At the DFT-r2SCAN level, the monoclinic barium iridium trioxide(100) surface (C2/m) shows a workfunction of 2.97 eV.
At the an optimally tuned hybrid with spin-orbit coupling level, CuGaSnSe4 (I-4) shows a computed band gap of 1.54 eV. Experimentally, CuGaSnSe4 (tetragonal) has a band gap of 1.42 eV.
According to DFT-r2SCAN, the BaGaF5(111) surface (P2_12_12_1) has a surface formation energy of 0.45 J m⁻².
According to DFT-r2SCAN, Ir2AuBe3 (P4/mmm) has a heat of formation of -0.52 eV atom⁻¹.
According to r2SCAN, with independent particles, LaZnGa (P6_3/mmc) has an imaginary refractive index k of the film at 365 nm of 1.92 and a film RI at 365 nm of 2.21.
At the DFT-r2SCAN level, Mg3PtAl3Ge2 (P-62m) shows a net spin moment of 0.00 μB per atom.
At the DFT-r2SCAN level, Y2ZrN2 (Immm) shows a mean atomic volume of 16.8 Å^3/atom.
According to Boltzmann equation in r2SCAN, with Sr's mass set to 200, SrNd2O4 (Fd-3m) (temperature: 300, mass of: Sr, mass: 200.0) has a relative coherence contribution to the lattice thermal conductivity at room temperature (BTE, r2SCAN, one element's mass changed) of 4.25 %, a four-phonon contribution to the total scattering rate of heat-carrying phonons at room temperature with one element's mass modified (BTE, r2SCAN) of 3.8 %, a mean free path above which phonons carry half of the heat at room temperature (Boltzmann transport equation, r²SCAN, altered mass for one element) of 128.0 nm, a κ_ph,a (300 K, r2SCAN BTE, modified mass for one atomic species) of 9.72 W/m-K, a r2SCAN lattice thermal conductivity κ_lat in the b direction at room temperature from the Boltzmann transport equation with one element's mass altered of 9.72 W/m-K and a κ_L along c at room temperature (r2SCAN BTE, mass of one atomic species changed) of 9.72 W/m-K.
According to DFT-r2SCAN, the TcFe6Si(001) surface (Cmmm) has a surface formation energy of 2.29 J m⁻².
According to r2SCAN+rVV10, Cs4In2S5 (P-1) has a net spin moment of 0.00 μB per atom.
At the DFT-HSE06 level, La3Cu3Bi4 (I-43d) shows a computed minimum vertical gap between the valence and conduction bands of 0.60 eV, a density of 9.38 g/cm³ and an energy relative to competing phases of -32 meV per atom.
At the DFT-r2SCAN level, Sc5P4Se (I4/m) shows a modulus of rigidity of 71 GPa and an E of 173 GPa.
At the DFT-r2SCAN level, Pd5AgP (P4/mmm) shows a modulus of rigidity of 49 GPa and an E of 134 GPa.
According to DFT-r2SCAN, C-type gallium metaphosphate (Cc) has a mean atomic volume of 11.8 Å^3/atom.
According to DFT-r2SCAN, Sc9In3O2 (P-3m1) has a largest site-resolved magnetic moment of 0.28 Bohr magnetons, a volume magnetization μ_0M of 0.16 T, an unsigned degree of spin polarisation at E_F of 11 % and an energetic preference for ferromagnetism over the lowest-lying alternative ordering of 4 meV per magnetic atom.
At the DFT-r2SCAN level, the Na2LiBe2F7(001) surface (P-42_1m) shows a surface formation energy of 0.45 J m⁻².
At the DFT-r2SCAN level, Ag3ZnIn (P21/m) shows a K_0 of 91 GPa.
According to DFT-r2SCAN, MgRh2Sn (Fm-3m) has a heat of formation of -0.67 eV atom⁻¹.
At the r2SCAN's bands fitted to HSE06's (with spin-orbit coupling) level, AgGaO2 (silver gallate) (Pna2_1) shows an input bandgap (HSE06+SOC) of 1.78 eV.
At the DFT-r2SCAN level, Mg2TeSe (R3m) shows a lattice thermal conductivity along the most conductive direction at room temperature (BTE, r2SCAN) of 14.11 W/m-K.
At the r2SCAN+rVV10 level, Na2PdS2 (Cmc2_1) shows a lattice thermal conductivity along the a axis at room temperature from the Boltzmann transport equation with r2SCAN of 6.04 W/m-K, a b-axis lattice thermal conductivity at room temperature from the Boltzmann transport equation with r2SCAN of 1.32 W/m-K, a lattice contribution to the c-axis thermal conductivity at room temperature from Boltzmann transport theory at the r2SCAN level of 1.24 W/m-K, a thermal-conductivity-weighted median phonon mean free path at room temperature from r2SCAN BTE calculations of 10.3 nm, an isotope-pure κ_ph at room temperature, averaged over directions (BTE, r2SCAN) of 2.89 W/m-K and a relative weight of four-phonon processes in the scattering of heat-conducting phonons at room temperature (r2SCAN Boltzmann transport) of 14.0 %.
According to strained cells' stresses (r2SCAN), AgZn2InS4 (I-42m) has a longitudinal modulus used as AMSET input of 100 GPa.
According to the Wannier-Mott model (on r2SCAN's masses and permittivity), chalcopyrite zinc silicon diarsenide (remark: by the Wannier-Mott model) has a computed exciton binding energy included in the optical gap of 0.01 eV.
According to r2SCAN+rVV10, the (110) surface of TlIn3Se4 (I422) has a surface formation energy of 0.29 J m⁻².